DFT results

* trigonal K2Pb2Ge2O7 (P-3): DFT-r2SCAN modulus of rigidity (G) 24.0 GPa, Young's modulus E 60.9 GPa, transverse contraction ratio 0.27, crystallographic density Dx 5.43 g/cm³, bulk modulus 41.5 GPa, AU 0.67
* rhombohedral beryllium telluride (R-3m): r²SCAN+rVV10 shifted to the HSE06 gap long-wavelength limit of the optical refractive index n∞ 2.58, ε_inf 6.68, real part of the complex refractive index at 589 nm 2.73, long-wavelength birefringence 0.044, birefringence (λ = 589 nm) 0.058, direct optical absorption onset E_onset at 1 μm⁻¹ 3.91 eV; vs experiment: BeTe (F-43m): refractive index = 2.65 (at 589 nm); BeTe (zinc blende, F-43m): electronic permittivity = 7 (298 K, infrared reflection)
* tetragonal Sr2Pd3AuBi4 (P-4m2): r²SCAN+rVV10 CIELAB lightness L* 72, CIELAB a* (+ red, − green) 6, CIELAB b* 4, CIELAB chroma 7
* tetragonal La5Mg3 (P4/mmm): DFT-r2SCAN C11 45.9 GPa, C12 19.8 GPa, C13 25.2 GPa, C33 38.1 GPa, C44 33.7 GPa, C66 28.6 GPa
* orthorhombic La3Ir2Pt2Si4 (Immm): DFT-r2SCAN modulus of rigidity (G) 60.4 GPa, Young's modulus E 158 GPa, transverse contraction ratio 0.31, crystallographic density Dx 9.89 g/cm³, bulk modulus 139 GPa, AU 0.17
* cubic Sr2CdWO6: DFT-r2SCAN ΔE(VB1–VB2) 0.00 eV
* LaNi2SnP (P4/nmm): DFT-r2SCAN (remark: metallic, and in good metals electrons carry most of the heat) shear-wave speed cs 2.18 km s⁻¹, average acoustic velocity 2.45 km s⁻¹, Debye temperature 278 K, minimum lattice thermal conductivity κ_min 0.72 W/(m K)
* rhombohedral KNiAsO4 (R-3): r²SCAN+U volume 14.7 Å³ per atom
* orthorhombic BaNb2O4 (Pbcm): DFT-r2SCAN electron effective mass me* along the a direction 1.1 m_0, conduction-band effective mass along c 1.5 m_0, electron effective mass along b 2.4 m_0
* MnSi3P3 (P21): DFT-r2SCAN Drude plasma frequency 1.34 eV, root-mean-square Fermi velocity 2.39 ×10⁵ m/s, ρ·λ 70.7 ×10⁻¹⁶ Ω m², minimum unscreened plasma frequency 0.54 eV, Drude plasma energy (maximum over directions) 2.14 eV, ρλ product along the best axis 29.3 ×10⁻¹⁶ Ω m²
* hexagonal HfVCAs (P63mc): DFT-r2SCAN 5d orbital population per Hf atom (occupied states) 3.1, 3d orbital population per V atom (occupied states) 3.8, centre of gravity of the occupied V 3d states with respect to the Fermi energy -2.49 eV, 2p orbital population per C atom (occupied states) 3.3, centre of gravity of the occupied C 2p states with respect to the Fermi energy -3.89 eV, 4s orbital population per As atom (occupied states) 1.6
* trigonal Rb2CuVCl6 (P-3m1): r²SCAN+U+rVV10 Cu quadrupolar coupling magnitude 36.5 MHz, highest-frequency Cu NQR line 18.3 MHz, V-site Vzz 6.40 ×10²¹ V/m², V quadrupolar asymmetry parameter ηQ 0.00, V quadrupolar coupling magnitude 8.04 MHz, highest-frequency V NQR line 1.72 MHz